Calculated properties

Calculations on Hf2ZrRu3Ge2Si (space group No. 38) with r2SCAN (remark: doubtful: the cell and its end members may not have kept one structure) yield a ΔH_mix relative to Hf3Ru3Ge2Si (P-62m) and Zr3Ru3Ge2Si (P-62m) of 0.210 meV/atom.